According to DFT (r2SCAN), Cd2HgSTe2 (P3m1) has an energy of formation of -0.45 eV/atom.
According to hybrid DFT (HSE06), Pb2ZnN2 (I4/mmm) (pressure: 2.5 GPa) has a calculated band gap of 0.00 eV.
According to PET-OMat-S (machine-learned potential), Cr4AlS8 (F-43m) has a shear modulus (Hill average) of 52.37 GPa, a Young's modulus (Hill average) of 127.7 GPa, an elastic constant C11 of 135.9 GPa, an elastic constant C12 of 45.61 GPa, an elastic constant C44 of 57.83 GPa and a Poisson's ratio (Hill average) of 0.219.
According to hybrid DFT (HSE06), AgAuS (Cmcm) has a calculated smallest direct gap of 0.845 eV.
At the rSCAN level, Sc5GaN6 (P3m1) (on the lattice of In5GaN6) shows a calculated band gap of 2.58 eV.
At the Vashishta (force field) level, orthorhombic tridymite (silicon(IV) oxide) (C2221) (biaxially strained by -1.6% in the (100) plane) shows an energy relative to the unstrained cell of 1.665 meV/atom and a mean in-plane stress, positive in tension of -1.185 GPa.
According to DFT (LDA), MoPb2 (P6422) (-2.25% axial strain in the [1-100] direction) has an energy relative to the unstrained cell of 4.257 meV/atom and a uniaxial stress, positive in tension of -3.051 GPa.
According to DFT-PBEsol, InAlPSb (R3m) (biaxially strained by +1% in the (0001) plane) has a lowest optical phonon at the zone centre (negative if imaginary) of 49.12 cm⁻¹.
At the DFT (r2SCAN) level, Ti2CrN3 (P-3m1) shows a calculated band gap of 0.00 eV.
At the DFT (r2SCAN) level, ordered W0.5Mo0.5N (Pmm2) (+0.75% axial strain in the [010] direction) shows a volume of 10.2 Å³/atom.
At the DFT-PBE level, Fe2Co3Ni3 (P4mm) (+1% axial strain in the [001] direction) shows a net moment of 1.50 μB/atom.
According to HSE06@PBE, spinel CdIn2O4 (Fd-3m) has a calculated smallest direct gap of 2.568 eV.
According to DFT (LDA), Sc6GaC2Bi (P4/mmm) (+3% axial strain in the [001] direction) has a volume of 17.7 Å³/atom.
At the DFT-PBEsol level, a sheet of GeBi2Te4 (remark: without LO-TO splitting) shows a top optical phonon of 178 cm-1.
According to hybrid DFT (HSE06), delafossite YCuO2 (R-3m) has a calculated smallest direct gap of 4.104 eV.
According to DFT (LDA), Cu2ZnGeTe4 (I-42m) (biaxially strained by +2.4% in the (001) plane) has an energy relative to the unstrained cell of 6.189 meV/atom and a mean in-plane stress, positive in tension of 1.603 GPa.
At the MACE-MPA-0 (machine-learned potential) level, YFe3AlSi (P63/mmc) shows a shear modulus (Hill average) of 81.66 GPa, a Young's modulus (Hill average) of 200.5 GPa, an elastic constant C11 of 223.9 GPa, an elastic constant C12 of 82.62 GPa, an elastic constant C13 of 63.78 GPa and an elastic constant C33 of 236.7 GPa.
According to DFT-PBE, ScNbSn4 (F222) (+2% biaxial strain in the (010) plane) has a volume of 23.0 Å³/atom.
According to HSE06@PBE, AlBN2 (R3m) has a calculated smallest direct gap of 5.335 eV.
At the DFT-PBE level, ScGa2AlO6 (R3) (+2.4% uniaxial strain along [0001]) shows a calculated smallest direct gap of 4.195 eV.
According to DFT (LDA), ZrV4Nb3N8 (R3m) (at 10 GPa) has a density of states within about 0.4 eV of the Fermi level of 0.623 states/eV per atom.
At the DFT-PBEsol level, La3Ga2Al2Cl (Cm) (+0.8% axial strain in the [010] direction) shows a lattice constant a of 11.30 Å, a lattice constant b of 11.64 Å, a lattice constant c of 8.057 Å, a density of 5.665 g/cm³, a mean distance to the nearest neighbour of 2.777 Å and a shortest distance from Cl to its first shell of neighbours of 2.824 Å.
According to DFT-PBEsol, Bi2RuFeO6 (C2/m) has a net moment of 0.48 μB/atom.
At the SCAN level, LiMoSO (R3m) shows a density of states within about 0.2 eV of the Fermi level of 0.348 states/eV per atom and a mean Fermi velocity of 4.974 10⁵ m/s.